Formula & System & Method & Remark & log10(k$_f$/s⁻¹) at 200 °C & log10(k$_f$/s⁻¹) at 300 °C & log10(k$_f$/s⁻¹) at 400 °C & log10 k$_b$ (s⁻¹ per site, unit coverages) at 300 °C & log₁₀ of the surface reaction probability per collision from the gas phase at 300 °C \\
\hline
the reaction SiH3Cl* → SiH2Cl* + H* on Si-terminated C54-TiSi2(111) precovered with 8.8 Si per nm² & 1.36 nm² cell & harmonic transition-state theory on rev-vdW-DF2 & this method missed its lab check on clean surfaces' barriers & 2.4 & 4.0 & 5.1 & 0.3 & -8.4 \\